crystal; space group; theory; result
K2NiO2; I4/mmm, #139; Boltzmann equation in r2SCAN+U; "κ_C/(κ_P + κ_C) at T = 300 K (r2SCAN+U phonon BTE) 5.00 %; mean relative phonon linewidth at 300 K (BTE, r2SCAN+U) 3.90 %"
barium nickel fluoride (BaNiF4); Cmc21, #36; Boltzmann equation in r2SCAN+U; "κ_C/(κ_P + κ_C) at T = 300 K (r2SCAN+U phonon BTE) 24.26 %; mean relative phonon linewidth at 300 K (BTE, r2SCAN+U) 6.84 %"
CuHgMn2O6; C2/m, #12; Boltzmann equation in r2SCAN+U; "κ_C/(κ_P + κ_C) at T = 300 K (r2SCAN+U phonon BTE) 0.74 %; mode-averaged phonon linewidth normalized by frequency at 300 K in r2SCAN with a Hubbard U correction 1.0 %"
Bi3FeO7; P21, #4; Boltzmann equation in r2SCAN+U; "κ_C/(κ_P + κ_C) at T = 300 K (r2SCAN+U phonon BTE) 20.68 %; mean relative phonon linewidth at 300 K (BTE, r2SCAN+U) 3.46 %"
pseudobrookite-type iron dititanate; -; Boltzmann equation in r2SCAN+U; "κ_C/(κ_P + κ_C) at T = 300 K (r2SCAN+U phonon BTE) 8.48 %; mean relative phonon linewidth at 300 K (BTE, r2SCAN+U) 3.13 %"
Ba2MnTeO6; Fm-3m, #225; Boltzmann equation in r2SCAN+U; "κ_C/(κ_P + κ_C) at T = 300 K (r2SCAN+U phonon BTE) 3.35 %; mean relative phonon linewidth at 300 K (BTE, r2SCAN+U) 1.50 %"
delafossite CuRhO2; R-3m; Boltzmann equation in r2SCAN+U; "κ_C/(κ_P + κ_C) at T = 300 K (r2SCAN+U phonon BTE) 0.10 %; ratio of maximum to minimum directional lattice thermal conductivity at 300 K from the Boltzmann transport equation with r2SCAN+U 1.14; smallest principal value of the lattice thermal conductivity tensor at 300 K from the Boltzmann transport equation with r²SCAN+U 64.20 W/mK; mode-averaged phonon linewidth normalized by frequency at 300 K in r2SCAN with a Hubbard U correction 0.6 %; average lattice thermal conductivity at 300 K (r2SCAN+U) 70.01 W/mK"
VB2O4; C2/c, #15; Boltzmann equation in r2SCAN+U; "κ_C/(κ_P + κ_C) at T = 300 K (r2SCAN+U phonon BTE) 0.82 %; mean relative phonon linewidth at 300 K (BTE, r2SCAN+U) 0.48 %"
glaserite-type Na3Fe(PO4)2; -; Boltzmann equation in r2SCAN+U; "κ_C/(κ_P + κ_C) at T = 300 K (r2SCAN+U phonon BTE) 36.13 %; mean relative phonon linewidth at 300 K (BTE, r2SCAN+U) 4.21 %"
rhombohedral cuprous ferrite; -; Boltzmann equation in r2SCAN+U; "κ_C/(κ_P + κ_C) at T = 300 K (r2SCAN+U phonon BTE) 0.74 %; mode-averaged phonon linewidth normalized by frequency at 300 K in r2SCAN with a Hubbard U correction 2.0 %"
nickel metaphosphate (NiP2O6); C2/c, #15; Boltzmann equation in r2SCAN+U; "κ_C/(κ_P + κ_C) at T = 300 K (r2SCAN+U phonon BTE) 18.00 %; mean relative phonon linewidth at 300 K (BTE, r2SCAN+U) 2.67 %"
Mg3Mn2O7; Cmc21; Boltzmann equation in r2SCAN+U; "κ_C/(κ_P + κ_C) at T = 300 K (r2SCAN+U phonon BTE) 13.77 %; mean relative phonon linewidth at 300 K (BTE, r2SCAN+U) 1.80 %"